Computed values

compound  space group  method  avg. Bader vol. (Mg) [Å³]  avg. Bader vol. (Sn) [Å³]  avg. Bader vol. (Te) [Å³]  avg. Bader vol. (O) [Å³]
MgSnTeO6  P-31c  r2SCAN meta-GGA  4.4  10.1  8.3  12.8